DFT (PBEsol) run on Ca2In4S5O3 in No. 8 (remark: doubtful: the cell and its end members may not have kept one structure) finished: E_mix (ref. CaIn2O4 and CaIn2S4, both Fd-3m) = 50.66 meV per atom